First-principles data

Rb2CdO2 (Pbcn), holes / r2SCAN+SOC (remark: The holes are so heavy that they may hop rather than move in bands, which the calculation assumes) / highest power factor over relaxation time (300 K) 10 ×10¹⁰ W/(m K² s) / highest power factor over relaxation time (600 K) 14 ×10¹⁰ W/(m K² s) / highest power factor over relaxation time (900 K) 16 ×10¹⁰ W/(m K² s)
LiNO₃ (lithium nitrate) (R3̄c), conduction electrons / HSE06+SOC / highest power factor over relaxation time (300 K) 12 ×10¹⁰ W/(m K² s) / highest power factor over relaxation time (600 K) 26 ×10¹⁰ W/(m K² s) / highest power factor over relaxation time (900 K) 34 ×10¹⁰ W/(m K² s)
CsAsF6 (R-3), electrons / r2SCAN+SOC / highest power factor over relaxation time (300 K) 3.7 ×10¹⁰ W/(m K² s) / highest power factor over relaxation time (600 K) 9.6 ×10¹⁰ W/(m K² s) / highest power factor over relaxation time (900 K) 15 ×10¹⁰ W/(m K² s)
CaNb₂O₆ (calcium metaniobate) (C2/m), p-type conduction / HSE06+SOC / highest power factor over relaxation time (300 K) 12 ×10¹⁰ W/(m K² s) / highest power factor over relaxation time (600 K) 30 ×10¹⁰ W/(m K² s) / highest power factor over relaxation time (900 K) 36 ×10¹⁰ W/(m K² s)